DFT results

Crystal; Symmetry; Functional; Result
VFeCoPt; No. 47; r²SCAN; net moment 0.5 μB per atom
CaMg2In; No. 216; r²SCAN; mean interband ε2 from 800 to 2500 nm 24
AgCuI2; No. 31; r²SCAN+rVV10 shifted to the HSE06 gap; "refractive index at 589 nm (along a) 2.33; refractive index at 589 nm (along b) 2.39; refractive index at 589 nm (along c) 2.36"
CuMnCr4S8; F-43m; r²SCAN; computed whole band gap of the insulating spin 1.56 eV